First-principles data

When a metal with a share of the trapped electrons at interstitial H (charge -1; with two electrons trapped on metals) in a-InGaZnO4 cooled at a rate of 3 × 10¹² K/s is calculated with HSE06 ΔSCF on r2SCAN geometries (remark: not checked against measurements; a learned potential made the glass; without the cell's charged background, about 0.2 eV higher per unit of positive charge; some sites may ionize in a larger cell; most sites include a lasting rearrangement of the glass; most sites are probably less stable than at charge +1), the core-level Ga 2p binding-energy shift (relative to its element's mean in the defect-free film, mean over 10 sites where that is Ga) is -0.48 eV, the core-level Ga 2p binding-energy shift (relative to its element's mean in the defect-free film, lowest of 10 sites where that is Ga) is -1.18 eV, the core-level Ga 2p binding-energy shift (relative to its element's mean in the defect-free film, highest of 10 sites where that is Ga) is -0.10 eV, the core-level Zn 2p binding-energy shift (relative to its element's mean in the defect-free film, mean over 5 sites where that is Zn) is -0.06 eV, the core-level Zn 2p binding-energy shift (relative to its element's mean in the defect-free film, lowest of 5 sites where that is Zn) is -0.27 eV and the core-level Zn 2p binding-energy shift (relative to its element's mean in the defect-free film, highest of 5 sites where that is Zn) is 0.07 eV.